Simulation summary

We ran r2SCAN meta-GGA on a Zn atom (bonded to 4 O; 3.95 Å from the defect) at an O vacancy (charge +2; the missing O was bonded to 2 In, 1 Ga and 1 Zn; nearest metals In at 2.3 Å, Zn at 2.4 Å, In at 2.5 Å, Ga at 2.8 Å and Zn at 3.3 Å) in amorphous form of InGaZnO₄ (remark: such values missed their lab check; a learned potential made the glass) and found that its electric quadrupole interaction constant C_Q(⁶⁷Zn) is 29.2 MHz and its quadrupolar asymmetry parameter η_Q is 0.24.